Simulation summary

hybrid DFT (HSE06) predicts that an O vacancy close to the SiO<sub>2</sub>/GaN interface for the two polar orientations of GaN (3.0 Å into the amorphous SiO2 from interface 1, the Ga face, (0001), of GaN against SiO2, total charge 0, reaction: among the atoms of Si-Si + a free H atom, a step that breaks Ga-O and forms Si-H) (remark: one path at one site in one model; a more direct path may be much lower; a doubtful saddle; no saddle lies above both ends; not checked against measurements) has an energy of the transition state relative to the neutral site alone and a free H atom of -0.98 eV.